Calculated properties

Al3GaN3P (Cm, #8) | GGA-PBEsol | energy of formation: -0.89 eV/atom
SrMgLiSi2 (P42/mmc, #131), at the lattice parameters of SrMgZnSi2 | TM | density of states within about 0.2 eV of the Fermi level: 0.252 states/eV per atom
Co5Ni3 (Cmmm, #65), ε_[100] = +2.25%, uniaxial | PET-OMat-S (machine-learned potential) | energy relative to the unstrained cell: 2.326 meV/atom | uniaxial stress, positive in tension: 3.180 GPa
CsGeO6I (P312) | MACE-MPA-0 (machine-learned potential) | volume: 17.9 Å³/atom